An O atom (in C7H6O; bonded to C, and to Si of the surface) of reacted benzaldehyde (inserted into a surface Si-O bond) on dehydrated a-SiO2 (strained, exposed Si sites, 1.4 free OH nm⁻²) (adsorbate coverage of 0.69 per nm²) was studied in r²SCAN ΔSCF on r²SCAN+rVV10 geometries (remark: its lab check passed, but had no case like this; one small patch, and a learned potential made the glass; the surface is metastable, as it has a lower form; other products may be lower), where its core-level O 1s binding energy (from the vacuum level of the adsorbate-free surface, calibrated to one measured line) equals 537.97 eV, its core-level O 1s binding-energy shift (relative to the substrate's own line) equals -0.20 eV, its initial-state part of the O 1s shift (relative to the substrate's own line) equals -0.20 eV and its final-state (screening) part of the O 1s shift (relative to the substrate's own line) equals 0.00 eV.